Simulation summary

Crystal	Symmetry	Case	Theory	Remark	Lowest plasmon energy (best-conducting or mean polarization) [eV]
Nb4C2SCl2	R3m	wavelength: 1240, thickness: 10	r²SCAN+rVV10, for the best-conducting or the mean polarisation	-	2.77
InSb2Te	R-3m	-	r²SCAN+rVV10, for the best-conducting or the mean polarisation	-	5.23
CsAgCl3	I4/mmm	-	r²SCAN+rVV10, for the best-conducting or the mean polarisation	above a zero of ε1 at 0.37 eV that is too damped to count	2.17